DFT results

rev-vdW-DF2 gives the reaction Ir(MeCp)(chd)(g) + 12 NH3(g) → Ir(s) + 12 HCN(g) + 39/2 H2(g) (chd: 1,3-cyclohexadiene) (remark: this method missed its lab check, putting depositions too far uphill) a ZPE-uncorrected reaction energy (electronic energies only) of 24.95 eV, a reaction free energy at 200 °C with each gas at 1 bar of 8.49 eV, a reaction free energy at 300 °C with each gas at 1 bar of 6.00 eV and a reaction free energy at 400 °C with each gas at 1 bar of 3.45 eV.